Computed values

Compound & System & Functional & Remark & Result \\
\hline
reaction H2* + F* → HF* + H* on Ru(0001) precovered with 5.9 I per nm² & simulation cell of 1.02 nm² in the surface plane & optB88-vdW//rev-vdW-DF2 & the same calculation in rev-vdW-DF2 missed its lab check on clean surfaces' barriers; the barrier may be too high, as the path starts above the reactants' lowest state & barrier height from the separately adsorbed reactants 0.90 eV; reverse activation barrier from the separately adsorbed products 0.62 eV; ΔΔE_TS (covered − clean, each vs. gas phase) 0.44 eV \\
reaction MoBr$_{4}$* + Al* → MoBr$_{3}$* + AlBr* on the Mo(110) surface & - & optB88-vdW//rev-vdW-DF2 & the same calculation in rev-vdW-DF2 missed its lab check; close to its periodic image, so may depend on the cell's size; a reactant or product has no intact minimum; further bonds break past the saddle & barrier height from the separately adsorbed reactants 0.41 eV \\